Calculated properties

Compound; Space group; Case; Functional; Shortest Ta–Ta distance [angstrom]; Shortest Ta–Hf distance [angstrom]; Shortest Ta–N distance [angstrom]; Shortest Hf–Hf distance [angstrom]; Shortest Hf–N distance [angstrom]; Shortest N–N distance [angstrom]
HfN; Fm-3m; randomly placed Ta atoms on Hf sites, 2.9 per 100 lattice sites, or 6% of the Hf sites; DFT-PBEsol; 3.05; 3.09; 2.21; 3.12; 2.21; 3.12